Calculated properties

Task: estimate the TASK result for oxygen vacancy with incorporated nitrogen near the interface between amorphous HfO₂ and the amorphous InGa₃Zn₂O₈ beneath it (0.1 angstroms inside the HfO₂ (amorphous) from interface 2) (remark: one site in one model; shallow levels aren't counted; the passivant doesn't stay bonded at the defect; the defect moves or rebonds away from this site; includes a wider rearrangement of the stack; a more oxidized form may be more stable; its depth differs with its charge).
Answer: energetically favored charge state with the Fermi level at the top of the valence band of amorphous InGa₃Zn₂O₈ 5 e